Formula, Functional, Remark, Result
P63/mmc WB2(0001) on P2/c InNbO4(110), r2SCAN+rVV10, -, shortest interatomic distance across the interface 2.04 Å; interfacial dipole shift 0.71 eV
Ta3Sn/c-BN(110) contact, r2SCAN with HSE06 band edges, this method failed its lab check, electron barrier height 3.05 eV; hole barrier height 2.73 eV
BaSb2O6(10-11) (P-31m)/ZnS(110) (F-43m), r2SCAN+rVV10, -, work of separation (WoS) 0.72 J m-2; shortest interatomic distance across the interface 2.00 Å; interfacial dipole shift -0.77 eV
2L-Zr2PS2, r2SCAN+rVV10, this method failed a lab check: work of separation, reversible work of separation per unit interface area 0.324 J m-2
P21/m TiS3(001) on Fm-3m CaSe(100), r2SCAN+rVV10, -, work of separation (WoS) 0.34 J m-2; shortest interatomic distance across the interface 3.25 Å; interfacial dipole shift 0.24 eV
Th(111) (Fm-3m)/Ho(0001) (P6_3/mmc), r2SCAN+rVV10, -, work of separation (WoS) 2.48 J m-2; shortest interatomic distance across the interface 3.53 Å; contact potential difference V_CPD 0.22 eV
LiCl(100) (Fm-3m)/CdTe(110) (F-43m), r2SCAN+rVV10, -, work of separation (WoS) 0.16 J m-2; shortest interatomic distance across the interface 2.76 Å; interfacial dipole shift -0.32 eV
Fd-3m LaPt2(111) on R-3 ZnSnF6(01-12), r2SCAN+rVV10, this method failed a lab check: work of separation, work of separation (WoS) 3.32 J m-2
ZnTe(110) (F-43m) on top of Cu2O(110) (Pn-3m), r2SCAN+rVV10 with HSE06 band edges, -, VBO (film relative to the substrate) 0.04 eV; CBO (film relative to the substrate) 0.12 eV
CaTiO3(100) (Pnma)/NiSi3P4(102) (I-42m), r2SCAN+rVV10, -, work of separation (WoS) 1.33 J m-2; shortest interatomic distance across the interface 1.67 Å; interfacial dipole shift -1.57 eV
"Zn0.875Cd0.125O/ZnO, (0001) orientation, at the in-plane lattice constant of GaN", HSE06 with spin–orbit coupling, -, CBO (second layer relative to the first layer) 0.313 eV; computed band gap Eg of the first layer 2.096 eV; computed band gap Eg of the second layer 2.459 eV
CrP2/AlGaN2(0001) contact, r2SCAN with HSE06 band edges, this method failed its lab check, electron barrier height 1.55 eV; hole barrier height 2.64 eV